[r²SCAN molecular dynamics] non-crystalline SiO2 having 1.4 free OH groups per nm² of surface, one impact of a neutral 25 eV Xe atom, 0 K slab, normal-incidence trajectory whose line lies 0.34 Å from O 0.6 Å under the top and 1.46 Å from Si 1.2 Å under the top (remark: the total energy wasn't well conserved; one trajectory, not a mean; a learned potential made the glass): max. recoil energy (target O atoms) = 3.89 eV, max. recoil energy (target Si atoms) = 1.58 eV, max. recoil energy (target H atoms) = 0.36 eV